Calculated properties

With HSE12s, we obtain for ordered Sr<sub>0.25</sub>Ca<sub>0.75</sub>Mg (space group #123) a mean density of states in a window of roughly ±0.4 eV centred on E<sub>F</sub> of 0.757 states/eV per atom. Calculations on an O atom occupying a N lattice site in ScHfN<sub>2</sub> (space group #194) (1 of 16 replaced) with AM05 yield a mean density of states in a window of roughly ±0.4 eV centred on E<sub>F</sub> of 0.289 states/eV per atom.